Formula & Space group & Case & Method & Result \\
\hline
Pd3In4 & C2/m & - & r2SCAN & density 8.905 g/cm³; average distance from each atom to its closest neighbor 2.729 angstrom; cell length a 12.91 angstrom; cell length b 4.284 angstrom; cell parameter along the c axis 5.443 angstrom; angle between the a and c axes of the conventional cell 105.4 deg \\
MgNa$_2$H$_4$ & I4/mmm & - & PBEsol & density 1.436 g/cm³; average distance from each atom to its closest neighbor 2.017 angstrom; cell length a 3.779 angstrom; cell parameter along the c axis 12.04 angstrom; Na-site bond length averaged over the 9 nearest neighbours 2.597 angstrom \\
BiAs$_5$S$_2$Te$_7$ & Cm & - & rVV10 & density 5.871 g/cm³; average distance from each atom to its closest neighbor 2.769 angstrom; cell length a 21.52 angstrom; cell length b 4.126 angstrom; cell parameter along the c axis 10.07 angstrom; angle between the a and c axes of the conventional cell 102.7 deg \\
ZnHg$_2$La & Fm-3m & - & PBEsol & density 10.85 g/cm³; average distance from each atom to its closest neighbor 3.110 angstrom; cell length a 7.183 angstrom; Zn-site bond length averaged over the 8 nearest neighbours 3.110 angstrom \\
L12 SnNi$_3$ & Pm-3m & -0.5% biaxial strain in the (001) plane & r2SCAN & density 9.777 g/cm³; average distance from each atom to its closest neighbor 2.597 angstrom; distance from nickel to the closest atom in its first coordination shell 2.597 angstrom; largest Ni–ligand distance in the first coordination shell 2.611 angstrom; out-of-plane strain normal to (001) 0.534 % \\
MoV$_4$Si$_3$ & I4/mcm & - & r2SCAN & density 6.014 g/cm³; average distance from each atom to its closest neighbor 2.442 angstrom; cell length a 9.386 angstrom; cell parameter along the c axis 4.814 angstrom; V-site bond length averaged over the 15 nearest neighbours 2.808 angstrom \\
Cu2BiAlSe4 & I-42m & - & HSE06 & density 5.669 g/cm³; average distance from each atom to its closest neighbor 2.472 angstrom; cell length a 5.936 angstrom; cell parameter along the c axis 11.29 angstrom; Al-site bond length averaged over the 4 nearest neighbours 2.403 angstrom \\
A15 CoV$_3$ & - & +2% uniaxial strain along [110] & r2SCAN & density 7.093 g/cm³; average distance from each atom to its closest neighbor 2.376 angstrom; distance from vanadium to the closest atom in its first coordination shell 2.301 angstrom; largest V–ligand distance in the first coordination shell 2.862 angstrom; ⟨ε$_⊥$⟩ -0.570 % \\